| Compound | Symmetry | Case | Functional | Remark | Surface energy γ [J m-2] | measured |
|---|---|---|---|---|---|---|
| β-Ga2O3 | C2/m | (100) surface, 12.1 Å film | revPBE+D3(BJ) | - | 0.94 | - |
| TiTaNb₂C₄ (titanium tantalum niobium carbide) | P4mm, no. 99 | (110) surface, 6.6 Å slab | r²SCAN | - | 1.57 | - |
| B1 InN (110) surface | - | 6.6 Å slab | GGA-PBEsol | - | 1.61 | - |
| rutile O₂Sn (001) surface | P4₂/mnm, no. 136 | 4.8 Å slab | revPBE+D3(BJ) | - | 2.27 | - |
| C54 Ge₂Ti (100) surface | - | 6.3 Å slab | MS2 | doubtful: it includes the strain energy of another functional's geometry | 1.88 | - |
| AsBr₂Pb₂Rb (112̄0) surface | P6̄m2, no. 187 | 6.4 Å slab | optB88-vdW | doubtful: it includes the strain energy of another functional's geometry | 0.47 | - |
| rhombohedral Bi (112̄0) surface | R3̄m, no. 166 | 4.6 Å slab | GGA-PBEsol | - | 0.35 | Bi (phase not stated): mean surface energy 0.55 J/m² (523 K) |
| ScInN₂ (scandium indium nitride) | R3̄m, no. 166 | (101̄0) surface, 5.6 Å slab | r²SCAN | doubtful: it includes the strain energy of another functional's geometry | 2.76 | - |
| YNbPd | I4mm | (110) surface, 4.6 Å film | GGA-PBEsol | - | 1.34 | - |
| Na₅SrCaP₃ (sodium strontium calcium phosphide) | I4̄m2, no. 119 | (100) surface, 5.0 Å slab | SevenNet-l3i5 (machine-learned potential) | - | 0.30 | - |
| LiTaO₃ (lithium tantalum oxide) | Cmcm, no. 63 | (010) surface, 3.8 Å slab | GGA-PBE | doubtful: it includes the strain energy of another functional's geometry | 3.21 | - |
| CGeSi₂ (100) surface | Pmn2₁, no. 31 | 6.9 Å slab | PET-OMAD-S (machine-learned potential) | - | 1.31 | - |
| clausthalite (PbSe) | - | (110) surface, 13.1 Å slab | r²SCAN | doubtful: it includes the strain energy of another functional's geometry | 0.34 | - |
| Ni-Ag-In compound NiAgIn | P3m1, no. 156 | (112̄0) surface, 4.4 Å slab | r²SCAN | - | 0.94 | - |
| Ta2WMo2 | Fmmm | (010) surface, 4.6 Å film | GGA-PBEsol | - | 2.97 | - |
| BGaP₂ (112̄0) surface | P3m1, no. 156 | 3.5 Å slab | LDA | doubtful: it includes the strain energy of another functional's geometry | 0.74 | - |